r2SCAN+rVV10 gives W2HgTe4 [R-3m, rhombohedral] a formation enthalpy of -0.1 eV per atom.

r2SCANh gives ZnZrPN [P3m1, trigonal] a formation enthalpy of -1.0 eV per atom.

DFT-HSE06 gives Nb4Ti5Cu2O21 [C2, monoclinic] a formation enthalpy of -2.7 eV per atom.

r2SCAN+U gives MnV5O12 [C2/m] a formation enthalpy of -2.4 eV per atom.

DFT-r2SCAN gives AlRhFe4Si4 [P4mm, tetragonal] a formation enthalpy of -0.4 eV per atom.

DFT-r2SCAN predicts that Co5Hf [F-43m, cubic] has a formation enthalpy of -0.1 eV per atom.

r2SCAN+rVV10 predicts that GeBr2 [P2_1/m, monoclinic] has a formation enthalpy of -0.5 eV per atom.

DFT-r2SCAN predicts that Ag2CdGeS4 [Pmn21] has a formation enthalpy of -0.4 eV per atom.

DFT-r2SCAN gives Nb2TiC3 [P-3m1, trigonal] a formation enthalpy of -0.8 eV per atom.

DFT-PBEsol predicts that BaCuZn2 [R-3m] has a formation enthalpy of -0.1 eV per atom.

DFT-HSE06 gives ordered Ge0.0625Si0.9375C [I-43m, cubic] a formation enthalpy of -0.2 eV per atom.

DFT-r2SCAN predicts that BaPt5 [P6/mmm] has a formation enthalpy of -0.6 eV per atom.

DFT-r2SCAN predicts that GaNi3Te2 [P6_3/mmc, hexagonal] has a formation enthalpy of -0.3 eV per atom.

DFT-r2SCAN predicts that Fe5Ni4Si18 [I4/mmm] has a formation enthalpy of -0.3 eV per atom.

DFT-r2SCAN predicts that ScGeSbTe4 [Pnma, orthorhombic] has a formation enthalpy of -0.5 eV per atom.

r2SCAN+U predicts that MgCu5O8 [I-4m2, tetragonal] has a formation enthalpy of -0.9 eV per atom.

r2SCAN+rVV10 predicts that Ir2GeTe [Pmc2_1, orthorhombic] has a formation enthalpy of -0.1 eV per atom.

DFT-r2SCAN gives Zr8Tc [C2/m] a formation enthalpy of -0.1 eV per atom.

r2SCAN+rVV10 predicts that Tl3AsTe3 [P2_13, cubic] has a formation enthalpy of -0.2 eV per atom.

DFT-r2SCAN predicts that TlAlGe2O6 [I41/a] has a formation enthalpy of -2.0 eV per atom.

r2SCAN+rVV10 predicts that ZrInSe3 [P-3m1, trigonal] has a formation enthalpy of -1.2 eV per atom.

rev-vdW-DF2 gives BiPbBaTlAsF5 [Pmn2_1, orthorhombic] a formation enthalpy of -2.3 eV per atom.

DFT-HSE06 gives AgKF3 [Pnma, orthorhombic] a formation enthalpy of -1.9 eV per atom.

r2SCAN+rVV10 gives NbLuO3 [P2_1, monoclinic] a formation enthalpy of -3.4 eV per atom.

DFT-r2SCAN gives HfTi3N5 [C2/m] a formation enthalpy of -1.8 eV per atom.

DFT-HSE06 predicts that OsTeSe [P2_13, cubic] (ISPIN = 1) has a formation enthalpy of -0.3 eV per atom.

r2SCANh gives Zn3MgSi3As6S [R3, rhombohedral] a formation enthalpy of -0.5 eV per atom.

r2SCAN+rVV10 predicts that Y2Sr7O10 [R-3m, rhombohedral] has a formation enthalpy of -3.3 eV per atom.

DFT-r2SCAN predicts that Mo2Be3N4 [P-6m2, hexagonal] has a formation enthalpy of -0.8 eV per atom.

DFT-HSE06 gives Yb2CsI5 [Cmcm, orthorhombic] a formation enthalpy of -1.8 eV per atom.

r2SCAN+rVV10 gives TiNa2Cl6 [P-3m1, trigonal] a formation enthalpy of -2.0 eV per atom.

DFT-r2SCAN gives Ta9Ru7 [Pm-3m] a formation enthalpy of -0.3 eV per atom.